Computed values

compound & space group & functional & volume [Å³ per atom] \\
\hline
Ag7Al3 & C2/m & PBEsol & 16.1 \\